Within DFT-HSE06, Ba4PuS6 [R-3c, no. 167] is found to have a calculated energy band gap of 2.24 eV.